When NaGaGeS4 (I-4) is calculated with vdW-DF3-opt2, the harmonic mean of the directional hole effective masses is 0.932 m0.
When GaSb6P2As5 (No. 160) is calculated with SCAN+rVV10, the near-Fermi-level density of states (DOS, window half-width ≈ 0.4 eV) is 0.218 states/eV per atom.
We ran DFT-PBEsol on CuAu-ordered GaAs0.5P0.5 and found that its directionally averaged lattice thermal conductivity κL at 300 K is 38.26 W/m-K, its κL (⊥ c, 300 K) is 40.18 W/m-K, its lattice contribution to the c-axis thermal conductivity at 300 K is 34.41 W/m-K and its κl,avg (300 K, no isotope scattering) is 39.13 W/m-K. In the lab, GaAs0.5P0.5 (alloy, F-43m) shows a thermal conductivity of 0.14 W/(cm K) (polycrystal, 273 K, Te-, Se- or Si-doped, n = 2-4e18 cm-3).
When NaBaAgSnS4 (No. 82) is calculated with SCAN, the calculated band gap is 1.56 eV.
We ran PBE0-1/3 on SrZrO2Te (No. 99) and found that its calculated direct gap Eg,dir is 3.792 eV.
When Zr3CuPd2Al3 (No. 189) is calculated with DFT-PBEsol, the atomic volume is 17.0 Å³ per atom.
We ran EAM (force field) on TaPd2Ni (No. 123) (-3.6% equibiaxial strain in (001), other strain components zero) (remark: doubtful: it relaxed to a cell whose proportions differ from the given one's by over 8%) and found that its energy relative to the unstrained structure is 68.68 meV per atom and its mean in-plane stress σ∥ (positive = tensile) is -22.76 GPa.
We ran r2SCAN+D3(BJ) on AlAsSiSe (P3m1) (+1% uniaxial strain along [11-20]) and found that its lowest optical-branch frequency at the BZ center (negative for an imaginary mode) is 69.48 cm-1.
We ran DFT (LDA) on CaPbTe2 (R-3m) and found that its lowest optical-branch frequency at the BZ center (negative for an imaginary mode) is 62.14 cm-1.
When TiMoP (No. 59) is calculated with DFT-HSE06, the near-Fermi-level density of states (DOS, window half-width ≈ 0.2 eV) is 0.498 states/eV per atom.
We ran HISS on Sb2CrO2Se3 (No. 139) and found that its calculated band gap is 0.00 eV.
When zinc selenide (No. 8) is calculated with DFT-r2SCAN, the mean clamped-ion dielectric constant is 6.332 and the long-wavelength index of refraction (isotropic average) is 2.516. Experimentally, ZnSe (F-43m) has a refractive index of 2.4 (mean value). Experimentally, ZnSe (phase not stated) has an electronic permittivity of 5.9 (optical dielectric constant).
When Cu2ZnCdV2O8 (No. 12) is calculated with r2SCAN-L (remark: doubtful), the effective mass of electrons is 6.17 m0.
We ran DFT-r2SCAN on VRhZn (No. 129) ((001) plane strained biaxially by -3%) and found that its lowest optical-branch frequency at the BZ center (negative for an imaginary mode) is 86.17 cm-1.
We ran DFT-r2SCAN on Sr2MgAu (No. 38) and found that its resistivity ρ at 300 K is 29.3 uOhm cm.
When Zr2VAlN2 (No. 44) is calculated with PBEsol+DMFT, the largest long-lived d-shell local moment in the paramagnetic state is 0.501 Bohr magnetons, the instantaneous d-shell moment (maximum over sites) is 1.944 Bohr magnetons and the quasiparticle mass enhancement factor m*/mb is 1.276.